First-principles data

Task: estimate the hybrid DFT (HSE06) result for LiRh3 (Imm2) (remark: not checked against measurements).
Answer: a-axis ρ₀λ figure of merit in the constant-mean-free-path approximation 4.65 ×10⁻¹⁶ Ω m², ρ₀λ product along b (constant mean free path approximation) 11.7 ×10⁻¹⁶ Ω m², product of bulk resistivity and electron mean free path for current along c, with constant mean free path 6.59 ×10⁻¹⁶ Ω m² and (ρ₀λ)_avg, average over transport directions, constant mean free path 6.63 ×10⁻¹⁶ Ω m²